Calculated properties

Compound  System  Theory  Remark  EB(Si 2p, with defect) − EB(Si 2p, same atom without defect) [eV]  Si 2p chemical shift due to initial-state effects, relative to the same atom in the defect-free system [eV]  Core-hole screening contribution to the Si 2p shift with respect to the same atom in the absence of the defect [eV]
Si(110) with an overlayer of SiO2  Si atom (bonded to 3 O at 1.60 to 1.62 Å and 1 Si at 2.34 Å; bonded to the added O; 1.4 Å into the amorphous SiO2 from the interface) at a Si dangling bond (backed by two O and one Si) with added O (charge -1; 1.8 Å into the amorphous SiO2 from the interface) in a stack  PBEsol ΔSCF on HSE06 geometries  atoms' shifts narrowly missed their lab check; one small model of the interface; the frozen core made Si's shifts 12% too large in test molecules  0.32  0.19  0.13